{"compound": "HgPt2Se3", "space_group": "P-3m1", "system": "r2SCAN structure", "method": "HSE06 + Boltzmann transport with a constant mean free path", "remark": "not checked against measurements; this method found a gap on its coarse mesh, which may be false", "transverse ordinary magnetoresistance Δρ/ρ0 (three-axis mean, B × mean free path = 100 T·nm) [%]": 10, "transverse ordinary magnetoresistance Δρ/ρ0 (three-axis mean, B × mean free path = 1000 T·nm) [%]": 310, "orbital Δρ/ρ (B ∥ I, three-axis average, Bℓ = 100 T nm) [%]": 3.9, "orbital Δρ/ρ (B ∥ I, three-axis average, Bℓ = 1000 T nm) [%]": 38}
{"compound": "hydrogenated amorphous silicon carbonitride (SiCN:H) with 21% H (modelled as Si46N32C26H28)", "system": "reaction Si-C + HF → Si-F + H-C of one molecule with one Si-C bond, at one 1.88 Å bond picked as typical, with the attacked Si bonded to 4 C, and the leaving C to 1 H and 3 Si at angles of 92°, 113° and 137° to the bond", "method": "r2SCAN+rVV10", "remark": "the glass is a bond-switching model; this glass's gap and easiest reactions may be those of defects; the highest of 2 saddles", "zero-point energy (ZPE) contribution to the transition state energy, referenced to the isolated molecule and the empty glass [eV]": -0.01}
{"compound": "Rh", "system": "point defect P_Rh", "method": "DFT (PBEsol)", "remark": "this method missed its lab check", "relaxation volume ΔV_rel [Å3]": -1.7, "slope of the defect formation energy versus biaxial strain in the (111) plane (tensile positive) [meV/%]": 47, "strain coefficient of the formation energy for uniaxial stress along [100], tension positive [meV/%]": 12}
{"compound": "reaction SiI* → I* + Si* on Mo/Si-terminated tetragonal MoSi2(110)", "method": "harmonic transition-state theory on RPBE//rev-vdW-DF2", "remark": "no saddle, as the path falls straight to the products", "base-10 logarithm of the forward reaction rate constant in s⁻¹ at 200 °C": 11.4, "base-10 logarithm of the forward reaction rate constant in s⁻¹ at 300 °C": 11.5, "base-10 logarithm of the forward reaction rate constant in s⁻¹ at 400 °C": 11.6, "log₁₀(k_−1/s⁻¹), reverse step, per site with θ = 1 for each reacting adsorbate, T = 300 °C": 8.4}